pre-reactive complex for the protonolysis reaction IrClF5 + HCl → IrCl2F4 + HF in the gas phase, quartet state by PW6B95-D3(BJ)//ωB97X-D3(BJ) (remark: not checked against measurements; strong spin-orbit coupling is left out) -> enthalpy at 298 K relative to the separated reactants 6.1 kJ/mol
wurtzite GaN with Mg on 12.5% of the cation sites and W on 4.17% of the cation sites, stress-free, one quasi-random Ga40Mg6W2N48 cell, single domain by PBEsol (remark: not checked against measurements) -> elastic constant C11 301 GPa, elastic constant C12 121 GPa, elastic constant C13 93 GPa, elastic constant C33 306 GPa, elastic constant C44 80 GPa